Computed values

amorphous Al2O3 with 7.2 OH per nm², F atom (bonded to Al of the surface) of reacted F2 (split into 2 × F (on Al)), coverage 0.90 per nm² | HSE06 ΔSCF on r²SCAN+rVV10 geometries (remark: not checked against measurements; one small patch, and a learned potential made the glass; the surface is metastable, as it has a lower form; other products may be lower) | F 1s CLS vs. F-bonded F in gas-phase F2: -6.40 eV
Pca2_1 ZrO2 (111) slab in vacuum (2 cation layers), polarized along c, with OH⁻ and H⁺ bound to the positive and negative surfaces respectively, each at a coverage of 1 per 46 Å² | one-shot HSE06 on r²SCAN+rVV10 orbitals and geometries (remark: not checked against measurements) | surface energy γ (mean of both faces, relative to the crystal and free H2O at 0 K): 0.91 J/m² | relative energy ΔE taking the bulk m-phase (P21/c) and isolated H2O at 0 K as zero: 712.3 meV per cation | polymorph energy of the bulk from which the slab was cut, measured from the monoclinic (P21/c) bulk: 62.4 meV per cation | ΔE per surface charge pair added by H2O uptake, vs. the bare slab (negative if favorable): -1.266 eV
Pca2_1 Hf0.5Zr0.5O2 (001) slab in vacuum (6 cation layers), polar axis c, Hf and Zr in alternate planes, 1×2 cell, with 2 × (OH⁻ added on the positive face and H⁺ added on the negative face), doped with 1 Ge for Hf per 53 Å² cell, dopants in the outermost cation layer at the polarization's negative face | PBEsol on r²SCAN+rVV10 geometries (remark: not checked against measurements; includes a lasting rearrangement of the host; sensitive to the arrangement of H) | E_vac offset change vs. undoped film (P+ face minus P− face): -1.25 eV
amorphous InGaZnO4 with 6.9 OH per nm², reaction O-H* + AlMe2(OiPr) → O-AlMe(OiPr)* + CH4 (first ligand exchange), 1.16 nm² cell | HSE06-D3(BJ)//r²SCAN+rVV10 (remark: not checked against measurements; includes a rearrangement of the surface; one patch of a glass that a learned potential made) | energy of adsorption of the unreacted species (exothermic taken as negative): -2.91 eV
m-phase Hf0.5Zr0.5O2 (P21/c) containing scandium at 12.5% and niobium at 12.5% of all cations, cell and ions relaxed to zero stress, single Hf12Zr12Sc4Nb4O64 SQS cell | r²SCAN (remark: not checked against measurements) | energy difference from the polar Pca2_1 phase, E − E(Pca2_1): -55.0 meV per formula unit
polar Pca2₁ ZrO2 containing La on 6.25% of cation sites together with compensating O-site vacancies on 1.56% of O sites, (001) film, 0% biaxial strain, Zr30La2O63 SQS cell, single domain, axis 1 = long axis, axis 3 ∥ P (fluorite reference) | GGA-PBEsol (remark: not checked against measurements) | e33: -1.57 C m⁻² | e31: -1.49 C m⁻² | e32: -1.77 C m⁻² | e15: -0.28 C m⁻² | e24: 0.72 C m⁻²
formation of the CoClBr⁺/Br⁻ ion pair in electron collisions with free CoClBr2 molecules | PBE0-D3(BJ)//ωB97X-D3(BJ) (remark: not checked against measurements) | thermochemical reaction threshold ΔE(0 K): 8.36 eV
interstitial H in amorphous In-Ga-Zn oxide (In:Ga:Zn = 2:3:1), mean over samples | HSE06 (relaxed in HSE06) + transition-state theory with r²SCAN prefactors (remark: a learned potential made the glass; the activation energy is too high, to judge by measurements) | Arrhenius E_a of defect diffusivity D, charge +1, 100–400 °C: 1.35 eV
TiSi2 in No. 70, no deviation from stoichiometry, a = shortest and c = longest cell edge | PBEsol + transition-state theory with r²SCAN vibrations (remark: the same calculation in r2SCAN missed its lab check on diffusion in compounds; leaves out a mechanism that could be faster; a lower path may exist) | E_a of the formula-unit net-transport diffusivity (not tracer) at 300 °C, ∥ b: 5.15 eV | log10 of the mass-transport (not tracer) diffusion coefficient of whole formula units in cm²/s at 100 °C along the b axis: -67.3 | log10 of the mass-transport (not tracer) diffusion coefficient of whole formula units in cm²/s at 300 °C along the b axis: -43.1 | log10 of the mass-transport (not tracer) diffusion coefficient of whole formula units in cm²/s at 400 °C along the b axis: -36.4
Ga2Cl6 on α-cristobalite SiO2(101) with 4.9 single silanols per nm², adsorbed without dissociation, 0.61/nm² | r²SCAN+rVV10 (remark: partly dissociated, with a bond stretched by over 18%) | min. d(Ga–O), adsorbate Ga to surface O: 1.98 Å | shortest O-H···Cl hydrogen bond length, from surface H to acceptor Cl: 2.21 Å | largest change in gallium-chlorine bond length on adsorption: 1.404 Å
CH3C(CH3)NH on Mo(110) | detailed balance with unit sticking on RPBE//rev-vdW-DF2 (remark: the same calculation in rev-vdW-DF2 missed its lab check on binding energies) | log10 of the thermal desorption rate constant k_des in s⁻¹ at 200 °C: 9.7 | log10 of the thermal desorption rate constant k_des in s⁻¹ at 300 °C: 11.2 | log10 of the thermal desorption rate constant k_des in s⁻¹ at 400 °C: 12.2
Ru(CH3)Cp(CO)2 adsorbed on Ru(0001) | rev-vdW-DF2 | shortest ruthenium-ruthenium bond from adsorbate to surface: 2.79 Å | minimum bond length from adsorbed-species carbon to surface ruthenium: 2.10 Å | minimum bond length from adsorbed-species oxygen to surface ruthenium: 2.15 Å | d_max(Ru-C) within the adsorbate: 2.37 Å | d_max(C-C) within the adsorbate: 1.45 Å | C–O bond distance in the adsorbate: 1.26 Å